1. NiSi [Pnma], randomly placed P atoms on Si sites, 12.0 per 100 lattice sites, or 24% of the Si sites: GGA-PBEsol N(E_F) 0.37 states/(eV atom)
2. Ir [Fm-3m], randomly placed Al atoms on Ir sites, 2.9 per 100 lattice sites: LDA on PBEsol geometries N(E_F) 0.87 states/(eV atom)